First-principles data

Q: What does PBEsol give for a neutral Al-on-Ta antisite in TaIrAl [P-62m] (27-atom cell)?
A: The density of states within about 0.4 eV of the Fermi level is 0.427 states/eV per atom.

Q: What does vdW-DF3-opt2 give for Hf2Ti6C5 [Cm]?
A: The density of states within about 0.4 eV of the Fermi level is 0.503 states/eV per atom.

Q: What does SOGGA11 give for tetragonal Ca3YPd4 [P4/mmm, no. 123]?
A: The density of states within about 0.4 eV of the Fermi level is 0.410 states/eV per atom.

Task: estimate the PBEsol result for Hf2Zr2Nb3N7 [C2/m].
Answer: density of states within about 0.4 eV of the Fermi level 0.356 states/eV per atom, shear modulus (Hill average) 150.8 GPa, Young's modulus (Hill average) 386.1 GPa, Poisson's ratio (Hill average) 0.280, longitudinal speed of sound in a polycrystal 7.112 km/s and transverse speed of sound in a polycrystal 3.932 km/s

Task: estimate the HSE06 result for a neutral Zr interstitial in Hf3ZrIn3 [P63/m] (28-atom cell).
Answer: density of states within about 0.4 eV of the Fermi level 0.514 states/eV per atom

Q: What does rVV10 give for a neutral S vacancy defect (site 1 of 4) in trigonal Ti3S4Se2 [P3m1, no. 156] (36-atom cell)?
A: The density of states within about 0.4 eV of the Fermi level is 0.501 states/eV per atom.

Q: What does rev-vdW-DF2 give for a substitutional Au impurity at the In site in β-W-type Nb3In (25% Au)?
A: The density of states within about 0.4 eV of the Fermi level is 1.238 states/eV per atom.

Task: estimate the HSE06 result for a neutral Ru-on-Al antisite (10-fold site) in RuPtAl4 [R-3m] (24-atom cell).
Answer: density of states within about 0.4 eV of the Fermi level 0.427 states/eV per atom

Task: estimate the HSE06 result for a neutral Ru vacancy defect in tetragonal Zr2RuGe2 [P4/mbm, no. 127] (30-atom cell).
Answer: density of states within about 0.4 eV of the Fermi level 0.266 states/eV per atom

Task: estimate the TASK result for Ti3TaSn2 [P-3m1].
Answer: density of states within about 0.4 eV of the Fermi level 0.698 states/eV per atom

Task: estimate the PBEsol result for monoclinic NbMoGe4 [C2/m, no. 12].
Answer: density of states within about 0.4 eV of the Fermi level 0.327 states/eV per atom

Task: estimate the r2SCAN+rVV10 result for trigonal Pt2In3 [P-3m1, no. 164].
Answer: density of states within about 0.4 eV of the Fermi level 0.221 states/eV per atom

Task: estimate the HISS result for a neutral Ti self-interstitial in tetragonal HfTi4N4 [I4/m, no. 87] (36-atom cell).
Answer: density of states within about 0.4 eV of the Fermi level 0.347 states/eV per atom

Task: estimate the LDA result for orthorhombic Ni10Al2Se3S [Amm2, no. 38].
Answer: density of states within about 0.4 eV of the Fermi level 0.562 states/eV per atom

Q: What does r2SCAN+SOC give for a substitutional Se impurity at the Te site in orthorhombic Sc5Si2Te [Fmmm, no. 69] (1 in 4)?
A: The density of states within about 0.4 eV of the Fermi level is 1.149 states/eV per atom.

Task: estimate the SG4 result for neutral antisite Mg on the Rh sublattice (site 2 of 4) in monoclinic Mg3LaRh8 [Cm, no. 8] (36-atom cell).
Answer: density of states within about 0.4 eV of the Fermi level 0.886 states/eV per atom